With DFT-LDA, we obtain for Hg6CdZnTe8 (space group No. 6) (remark: doubtful: it includes the strain energy of another functional's geometry) a mixing enthalpy with respect to Pmn21 CdHg3Te4 and Pmn21 ZnHg3Te4 of 1.974 meV per atom.